amorphous Al2O3 surface with an OH density of 7.2 nm⁻², reaction AlMe3 → AlMe2* + Me* (AlMe3 = trimethylaluminium) at a full inhibitor layer of (dimethylamino)trimethylsilane (bound by SiMe3(NMe2) + H* → SiC3H9* + C2H7N; 2.7 per nm²), 1.11 nm² cell, gas at 10 Pa by transition-state theory on rev-vdW-DF2//r²SCAN+rVV10 (remark: not checked against measurements; a higher saddle may lie on the way; no saddle was found; one patch of a glass that a learned potential made; the product can fall back, so it assumes a further step that takes 1 s; the products lie above the transition state; the slab has a lower form; with estimated vibrations) → log10(r_net / s⁻¹) per site at 150 °C, competing reactions neglected -19.8, log10(r_net / s⁻¹) per site at 250 °C, competing reactions neglected -19.0, log10(r_net / s⁻¹) per site at 350 °C, competing reactions neglected -18.5
Ru(0001) (clean surface), reaction HfI4 → HfI4* (between the inhibitors) at a full inhibitor layer of butanal (bound by butanal → C4H7O* + ½ H2; 3.8 per nm²), 1.57 nm² cell, gas at 10 Pa by transition-state theory on r²SCAN+rVV10 (remark: not checked against measurements; from a constrained structure, not a true saddle; the inhibitors move aside, over an unknown barrier; the top may be a constrained point on the way into the layer; with estimated vibrations) → log10(r_net / s⁻¹) per site at 150 °C, competing reactions neglected 0.2, log10(r_net / s⁻¹) per site at 250 °C, competing reactions neglected -0.2, log10(r_net / s⁻¹) per site at 350 °C, competing reactions neglected -0.5